First-principles data

According to r2SCAN+rVV10, NbSbO₄Cl₂ in #6 has a m*e along the lightest axis of 0.48 m_e, an electron effective mass in the heaviest direction of 3.81 m_e, an electron effective mass for density of states calculations of 0.93 m_e, an energy of the next band above the CBM at the same k-point, relative to the CBM of 0.21 eV, a minimum energy separation to the next conduction band for states near the CBM of 0.13 eV and a hole effective mass in the lightest direction of 0.93 m_e.

According to PBEsol, CuLa₂ in #62 has a ξ0 (clean limit) of 45 nm, a λ⟨ω²⟩ of 65 meV², a Fermi-surface variation of the superconducting energy gap Δ of 17 %, a defect-free London length λL of 101 nm and an ω_log of 6.7 meV.

At the derived from perturbation theory for the dielectric response (r2SCAN) level, orthorhombic V₂O₅ in #59 shows a greatest of the three principal refractive indices of 2.48 and a maximum principal-axis Born charge Z* for V of 6.79 e.

At the r2SCAN level, Al2UO6 in P-31m (temperature: 300) shows a lattice thermal conductivity along the most conductive direction at room temperature (BTE, r2SCAN) of 22.16 W m⁻¹ K⁻¹, a lattice thermal conductivity along the least conductive direction at room temperature (BTE, r2SCAN) of 21.78 W m⁻¹ K⁻¹, a lattice thermal conductivity anisotropy ratio κ_max/κ_min at room temperature (BTE, r2SCAN) of 1.02, an isotopically pure average lattice thermal conductivity at room temperature (r2SCAN, BTE) of 21.93 W m⁻¹ K⁻¹, an average frequency-normalised phonon linewidth at room temperature (Boltzmann transport, r2SCAN) of 1.0 % and a relative coherence contribution to the lattice thermal conductivity at room temperature (BTE, r2SCAN) of 2 %.

At the r2SCAN level, Na2AgAs in Cmcm shows a static dielectric constant κ of 16.4.

According to LDA, WTaAs₄ in #8 has a volume per atom of 16.8 Å^3/atom.

At the r2SCAN+rVV10 level, Li₄S in #141 shows a magnetic moment of 0.00 Bohr magnetons per atom.

According to r2SCAN+rVV10, Na₂K₂Se₃S₃ in #4 has a lowest zone-centre optical mode frequency of 29 cm^-1 and a highest Γ-point phonon frequency including LO–TO splitting of 382 cm^-1.

According to r2SCAN, GaLi₃As₂ in #64 (temperature: 300, grain: 50) has a lattice thermal conductivity along the most conductive direction at room temperature (BTE, r2SCAN) of 5.82 W m⁻¹ K⁻¹, an isotopically pure average lattice thermal conductivity at room temperature (r2SCAN, BTE) of 5.03 W m⁻¹ K⁻¹, a proportion of heat-carrying phonon scattering due to four-phonon interactions in an r2SCAN BTE calculation at room temperature of 5 %, a r2SCAN BTE mean free path Λ50 at 50% thermal conductivity accumulation at room temperature of 45.5 nm, a κph,a (300 K, r2SCAN BTE) of 5.82 W m⁻¹ K⁻¹ and a κL along b at room temperature (r2SCAN, phonon BTE) of 3.74 W m⁻¹ K⁻¹.

At the r2SCAN level, CeLa₂O₅ in #166 shows a ΔEf of -3.69 eV atom⁻¹.

At the r2SCAN+rVV10 level, SrBr₂·H₂O in #62 shows a modulus of rigidity of 15 GPa and a Young's modulus of 40 GPa.

At the r2SCAN level, Ga₇In₂Lu₃O₁₈ in #8 shows a volume per atom of 12.3 Å^3/atom.